First-principles data

PBEsol run on diamond cubic silicon, diffusion of Si-site As via Si vacancies, path: the lowest for long-range travel, charge -1 (remark: a change of spin could lower the barrier; the same calculation in r2SCAN missed its lab check) finished: migration volume ΔV_m = ∂E_m/∂P = -7.9 Å3, lowest slope of migration energy vs. tensile biaxial strain in the (001) plane among hop orientations = 27 meV/%, biaxial strain sensitivity of the activation energy for migration, (001) plane, tension positive, signed maximum over orientations = 96 meV/%, minimum strain derivative of the migration barrier over orientations, uniaxial stress along [110] (tensile strain positive) = -42 meV/%, maximum strain derivative of the migration barrier over orientations, uniaxial stress along [110] (tensile strain positive) = 67 meV/%
DD-r2SCAN run on cubic diamond (carbon), diffusion of C-site In via C vacancies, path: the lowest for long-range travel, charge +1 (remark: the same calculation in r2SCAN missed its lab check) finished: migration volume ΔV_m = ∂E_m/∂P = 7.4 Å3, lowest slope of migration energy vs. tensile biaxial strain in the (001) plane among hop orientations = -477 meV/%, biaxial strain sensitivity of the activation energy for migration, (001) plane, tension positive, signed maximum over orientations = -318 meV/%, minimum strain derivative of the migration barrier over orientations, uniaxial stress along [110] (tensile strain positive) = -598 meV/%, maximum strain derivative of the migration barrier over orientations, uniaxial stress along [110] (tensile strain positive) = 126 meV/%
HSE06 run on monoclinic hafnia (P21/c, #14), diffusion of Hf-site Sn via Hf vacancies, path: the lowest for long-range travel along one line, charge -4 (remark: a rival form or path lies close; not checked against measurements) finished: migration volume ΔV_m = ∂E_m/∂P = -1.2 Å3, biaxial strain sensitivity of the activation energy for migration, (001) plane, tension positive = -261 meV/%, strain coefficient of the migration energy under uniaxial tension along [100] = -114 meV/%
RPBE run on bcc tantalum, N diffusing interstitially, path: the lowest for long-range travel (remark: the same calculation in PBEsol missed its lab check) finished: migration volume ΔV_m = ∂E_m/∂P = 2.9 Å3, lowest slope of migration energy vs. tensile biaxial strain in the (110) plane among hop orientations = -45 meV/%, biaxial strain sensitivity of the activation energy for migration, (110) plane, tension positive, signed maximum over orientations = -9 meV/%, minimum strain derivative of the migration barrier over orientations, uniaxial stress along [100] (tensile strain positive) = -25 meV/%, maximum strain derivative of the migration barrier over orientations, uniaxial stress along [100] (tensile strain positive) = 25 meV/%
PBEsol run on monoclinic zirconium dioxide (P21/c, #14), Ru diffusing interstitially, path: the lowest for long-range travel within one plane, charge +1 (remark: a rival form or path lies close; not checked against measurements) finished: migration volume ΔV_m = ∂E_m/∂P = -1.1 Å3
r²SCAN run on fluorite-type CoSi2 (Fm-3m), Ru migration by the vacancy mechanism, path: the lowest for long-range travel, on Co's site, paired with a vacancy of Co (remark: a rival form or path lies close; not checked against measurements) finished: migration volume ΔV_m = ∂E_m/∂P = 5.6 Å3, lowest slope of migration energy vs. tensile biaxial strain in the (001) plane among hop orientations = -240 meV/%, biaxial strain sensitivity of the activation energy for migration, (001) plane, tension positive, signed maximum over orientations = 75 meV/%, minimum strain derivative of the migration barrier over orientations, uniaxial stress along [100] (tensile strain positive) = -98 meV/%, maximum strain derivative of the migration barrier over orientations, uniaxial stress along [100] (tensile strain positive) = 99 meV/%
PBEsol run on 4H-silicon carbide, diffusion of Si-site Sn via Si vacancies, path: the lowest for long-range travel within one plane, charge 0 (remark: a rival form or path lies close; not checked against measurements) finished: migration volume ΔV_m = ∂E_m/∂P = 11.1 Å3
PBEsol run on Mo (Im-3m), Zr migration by the vacancy mechanism, path: the lowest for long-range travel, on Mo's site, paired with a vacancy of Mo (remark: this method missed its lab check) finished: migration volume ΔV_m = ∂E_m/∂P = -0.1 Å3, lowest slope of migration energy vs. tensile biaxial strain in the (110) plane among hop orientations = -42 meV/%, biaxial strain sensitivity of the activation energy for migration, (110) plane, tension positive, signed maximum over orientations = 58 meV/%, minimum strain derivative of the migration barrier over orientations, uniaxial stress along [100] (tensile strain positive) = -4 meV/%, maximum strain derivative of the migration barrier over orientations, uniaxial stress along [100] (tensile strain positive) = 9 meV/%
PBEsol run on fcc aluminum, diffusion of Al-site Cu via Al vacancies, path: the lowest for long-range travel (remark: a rival form or path lies close; this method missed its lab check) finished: migration volume ΔV_m = ∂E_m/∂P = 4.3 Å3, lowest slope of migration energy vs. tensile biaxial strain in the (111) plane among hop orientations = -41 meV/%, biaxial strain sensitivity of the activation energy for migration, (111) plane, tension positive, signed maximum over orientations = -8 meV/%, minimum strain derivative of the migration barrier over orientations, uniaxial stress along [100] (tensile strain positive) = -32 meV/%, maximum strain derivative of the migration barrier over orientations, uniaxial stress along [100] (tensile strain positive) = 6 meV/%
r²SCAN run on alpha-quartz germania (P3121, #152), diffusion of O-site N via O vacancies, path: the lowest for long-range travel, charge -1 (remark: a rival form or path lies close; depends on the cell's size; not checked against measurements) finished: migration volume ΔV_m = ∂E_m/∂P = 13.7 Å3, biaxial strain sensitivity of the activation energy for migration, (001) plane, tension positive = -52 meV/%, minimum strain derivative of the migration barrier over orientations, uniaxial stress along [100] (tensile strain positive) = -40 meV/%, maximum strain derivative of the migration barrier over orientations, uniaxial stress along [100] (tensile strain positive) = -4 meV/%
PBEsol run on α-aluminum oxide (R-3c, #167), diffusion of O-site C via O vacancies, path: the lowest for long-range travel, charge -2 (remark: a rival form or path lies close; not checked against measurements) finished: migration volume ΔV_m = ∂E_m/∂P = 3.5 Å3, biaxial strain sensitivity of the activation energy for migration, (001) plane, tension positive = -72 meV/%, minimum strain derivative of the migration barrier over orientations, uniaxial stress along [100] (tensile strain positive) = -72 meV/%, maximum strain derivative of the migration barrier over orientations, uniaxial stress along [100] (tensile strain positive) = 16 meV/%
r²SCAN run on cubic boron arsenide (F-43m, #216), N diffusing interstitially, path: the lowest for long-range travel, charge -1 (remark: a rival form or path lies close; not checked against measurements) finished: migration volume ΔV_m = ∂E_m/∂P = 1.0 Å3, lowest slope of migration energy vs. tensile biaxial strain in the (001) plane among hop orientations = -28 meV/%, biaxial strain sensitivity of the activation energy for migration, (001) plane, tension positive, signed maximum over orientations = -5 meV/%, minimum strain derivative of the migration barrier over orientations, uniaxial stress along [110] (tensile strain positive) = -123 meV/%, maximum strain derivative of the migration barrier over orientations, uniaxial stress along [110] (tensile strain positive) = 95 meV/%
r²SCAN run on HfSiO4 (I41/amd), N migration by the interstitial mechanism, path: the lowest for long-range travel along one line, charge -3 (remark: a rival form or path lies close; not checked against measurements) finished: migration volume ΔV_m = ∂E_m/∂P = -4.8 Å3, biaxial strain sensitivity of the activation energy for migration, (001) plane, tension positive = 145 meV/%, minimum strain derivative of the migration barrier over orientations, uniaxial stress along [100] (tensile strain positive) = 67 meV/%, maximum strain derivative of the migration barrier over orientations, uniaxial stress along [100] (tensile strain positive) = 71 meV/%
PBEsol run on rhombohedral LAO (R-3c, #167), N diffusing interstitially, path: the lowest for long-range travel, charge -1 (remark: rough, as the host's stress is far from linear; a rival form or path lies close; not checked against measurements) finished: migration volume ΔV_m = ∂E_m/∂P = 1.6 Å3, biaxial strain sensitivity of the activation energy for migration, (001) plane, tension positive = 11 meV/%, minimum strain derivative of the migration barrier over orientations, uniaxial stress along [100] (tensile strain positive) = -194 meV/%, maximum strain derivative of the migration barrier over orientations, uniaxial stress along [100] (tensile strain positive) = 112 meV/%
r²SCAN run on hexagonal lanthana, Sn diffusing interstitially, path: the lowest for long-range travel within one plane, charge +4 (remark: a rival form or path lies close; not checked against measurements) finished: migration volume ΔV_m = ∂E_m/∂P = 9.1 Å3, biaxial strain sensitivity of the activation energy for migration, (001) plane, tension positive = 0 meV/%, minimum strain derivative of the migration barrier over orientations, uniaxial stress along [100] (tensile strain positive) = -29 meV/%, maximum strain derivative of the migration barrier over orientations, uniaxial stress along [100] (tensile strain positive) = 18 meV/%
r²SCAN run on fcc copper, diffusion of Cu-site Nb via Cu vacancies, path: the lowest for long-range travel (remark: a rival form or path lies close; the same calculation in PBEsol missed its lab check) finished: migration volume ΔV_m = ∂E_m/∂P = 2.3 Å3, lowest slope of migration energy vs. tensile biaxial strain in the (111) plane among hop orientations = -43 meV/%, biaxial strain sensitivity of the activation energy for migration, (111) plane, tension positive, signed maximum over orientations = -17 meV/%, minimum strain derivative of the migration barrier over orientations, uniaxial stress along [100] (tensile strain positive) = -65 meV/%, maximum strain derivative of the migration barrier over orientations, uniaxial stress along [100] (tensile strain positive) = 42 meV/%
HSE06 run on cubic gallium arsenide, diffusion of Ga-site Sn via Ga vacancies, path: the lowest for long-range travel, charge -2 (remark: a rival form or path lies close; the same calculation in r2SCAN missed its lab check) finished: migration volume ΔV_m = ∂E_m/∂P = 1.7 Å3, lowest slope of migration energy vs. tensile biaxial strain in the (001) plane among hop orientations = -60 meV/%, biaxial strain sensitivity of the activation energy for migration, (001) plane, tension positive, signed maximum over orientations = 79 meV/%, minimum strain derivative of the migration barrier over orientations, uniaxial stress along [110] (tensile strain positive) = -30 meV/%, maximum strain derivative of the migration barrier over orientations, uniaxial stress along [110] (tensile strain positive) = 54 meV/%
r²SCAN run on C54 titanium disilicide (Fddd, #70), diffusion of Ti-site Mn via Ti vacancies, path: the lowest for long-range travel along one line (remark: a rival form or path lies close; not checked against measurements) finished: migration volume ΔV_m = ∂E_m/∂P = 9.4 Å3, biaxial strain sensitivity of the activation energy for migration, (001) plane, tension positive = -146 meV/%, strain coefficient of the migration energy under uniaxial tension along [100] = -73 meV/%
HSE06 run on wurtzite aluminum nitride, Ge diffusing interstitially, path: the lowest for long-range travel within one plane, charge 0 (remark: a rival form or path lies close; not checked against measurements) finished: migration volume ΔV_m = ∂E_m/∂P = -0.3 Å3, biaxial strain sensitivity of the activation energy for migration, (001) plane, tension positive = 28 meV/%, minimum strain derivative of the migration barrier over orientations, uniaxial stress along [100] (tensile strain positive) = -83 meV/%, maximum strain derivative of the migration barrier over orientations, uniaxial stress along [100] (tensile strain positive) = 196 meV/%
PBEsol run on rutile tin dioxide (P42/mnm, #136), C diffusing interstitially, path: the lowest for long-range travel along one line, charge +4 (remark: a rival form or path lies close; not checked against measurements) finished: migration volume ΔV_m = ∂E_m/∂P = -2.4 Å3, biaxial strain sensitivity of the activation energy for migration, (001) plane, tension positive = 173 meV/%, minimum strain derivative of the migration barrier over orientations, uniaxial stress along [100] (tensile strain positive) = 25 meV/%, maximum strain derivative of the migration barrier over orientations, uniaxial stress along [100] (tensile strain positive) = 43 meV/%
r²SCAN run on α-germanium, diffusion of Ge-site Te via Ge vacancies, path: the lowest for long-range travel, charge -2 (remark: this method missed its lab check) finished: migration volume ΔV_m = ∂E_m/∂P = -0.3 Å3, lowest slope of migration energy vs. tensile biaxial strain in the (001) plane among hop orientations = -4 meV/%, biaxial strain sensitivity of the activation energy for migration, (001) plane, tension positive, signed maximum over orientations = 11 meV/%, minimum strain derivative of the migration barrier over orientations, uniaxial stress along [110] (tensile strain positive) = -29 meV/%, maximum strain derivative of the migration barrier over orientations, uniaxial stress along [110] (tensile strain positive) = 27 meV/%
PBEsol run on fcc Ir (Fm-3m), Zn migration by the vacancy mechanism, path: the lowest for long-range travel, on Ir's site, paired with a vacancy of Ir (remark: this method missed its lab check) finished: migration volume ΔV_m = ∂E_m/∂P = 2.1 Å3, lowest slope of migration energy vs. tensile biaxial strain in the (111) plane among hop orientations = -132 meV/%, biaxial strain sensitivity of the activation energy for migration, (111) plane, tension positive, signed maximum over orientations = -48 meV/%, minimum strain derivative of the migration barrier over orientations, uniaxial stress along [100] (tensile strain positive) = -148 meV/%, maximum strain derivative of the migration barrier over orientations, uniaxial stress along [100] (tensile strain positive) = 42 meV/%
r²SCAN run on bixbyite indium(III) oxide (Ia-3, #206), C diffusing interstitially, path: the lowest for long-range travel, charge +4 (remark: a rival form or path lies close; not checked against measurements) finished: migration volume ΔV_m = ∂E_m/∂P = -1.2 Å3, lowest slope of migration energy vs. tensile biaxial strain in the (001) plane among hop orientations = -74 meV/%, biaxial strain sensitivity of the activation energy for migration, (001) plane, tension positive, signed maximum over orientations = 67 meV/%, minimum strain derivative of the migration barrier over orientations, uniaxial stress along [110] (tensile strain positive) = -51 meV/%, maximum strain derivative of the migration barrier over orientations, uniaxial stress along [110] (tensile strain positive) = 96 meV/%
r²SCAN run on gold (Fm-3m, #225), diffusion of Au-site Ti via Au vacancies, path: the lowest for long-range travel (remark: the same calculation in PBEsol missed its lab check) finished: migration volume ΔV_m = ∂E_m/∂P = 4.0 Å3, lowest slope of migration energy vs. tensile biaxial strain in the (111) plane among hop orientations = -25 meV/%, biaxial strain sensitivity of the activation energy for migration, (111) plane, tension positive, signed maximum over orientations = -16 meV/%, minimum strain derivative of the migration barrier over orientations, uniaxial stress along [100] (tensile strain positive) = -59 meV/%, maximum strain derivative of the migration barrier over orientations, uniaxial stress along [100] (tensile strain positive) = 26 meV/%